Computed values

compound	space group	system	functional	remark	result
SnTaScAs	No. 59	-	PET-OMAD-S (machine-learned potential)	doubtful: it relaxed to a cell whose proportions differ from the given one's by over 8%	lowest zone-centre optic mode frequency (negative when imaginary) -69.65 cm-1
AlFeLa2O6	No. 148	-	PBE	-	maximum local spin moment 4.122 μ_B
Zn2SSe	P3m1	-	LDA	-	heat of formation -0.8 eV/atom
TiHf3N4	No. 139	(001) biaxial strain, ε_∥ = +2.4%, ε_⊥ = 0	optB88-vdW	-	average DOS within approximately ±0.2 eV of the Fermi level 0.381 states/eV per atom
VLiF4	No. 109	+2.4% (100) biaxial strain	SevenNet-l3i5 (machine-learned potential)	-	elastic strain energy 5.099 meV/atom; mean biaxial stress (tension positive) 2.823 GPa
rutile (titanium dioxide)	-	+0.5% (001) biaxial strain	GFN1-xTB (tight binding)	-	elastic strain energy 0.331 meV/atom; mean biaxial stress (tension positive) 1.135 GPa
Al4Se3S	No. 156	same cell size and shape as Ga4Se3S	rev-vdW-DF2	-	effective mass of electrons 0.45 mₑ
Mg4TiN4	P-43m	-	PBE	-	m_h* (harmonic average over directions) 1.243 mₑ; isotropic shear modulus μ (Hill approximation) 77.95 GPa; E_VRH 194.1 GPa; elastic stiffness c11 241.9 GPa; elastic stiffness c12 69.38 GPa